We ran r2SCAN+rVV10 on a slab model of the monoclinic Hf0.5Zr0.5O2 (-111) surface (P21/c, free-standing, 5 cation layers) (alternating Hf and Zr planes, 2 H2O adsorbed per 44 Å² cell on each surface) (remark: not checked against measurements; sensitive to the arrangement of H) and found that its ⟨d_M–O⟩ for μ_3-O at the higher-E_vac surface is 2.13 Å, its mean atoms-in-molecules (AIM) charge per O atom bonded to 3 cations at the face whose vacuum level lies higher is -1.32 e, its ⟨d_M–O⟩ for μ_4-O at the higher-E_vac surface is 2.18 Å, its mean atoms-in-molecules (AIM) charge per O atom bonded to 4 cations at the face whose vacuum level lies higher is -1.36 e, its average cation–OH bond length for OH coordinated to 1 cation on the higher-vacuum-level face is 2.09 Å and its mean q_Bader of OH bound to 1 cation (face with higher E_vac) is -0.69 e.
When a substrate-free HfO2 film with a thickness of 5 cation layers, cut parallel to the (111) plane of the polar Pca21 crystal (P ∥ c, 5 H2O(ads) per face, 45 Å² cell) is calculated with r2SCAN+rVV10 (remark: not checked against measurements), the mean M–(μ_3-O) bond distance on the face with negative bound charge is 2.10 Å, the average partial charge (Bader) of O with cation coordination number 3 at the negative polar surface is -1.31 e, the mean M–(μ_4-O) bond distance on the face with negative bound charge is 2.17 Å, the average partial charge (Bader) of O with cation coordination number 4 at the negative polar surface is -1.34 e, the average M–OH bond length for OH attached to 1 metal center at the P− surface is 2.07 Å and the mean atoms-in-molecules (AIM) charge of OH linked to 1 cation on the negatively poled face is -0.67 e.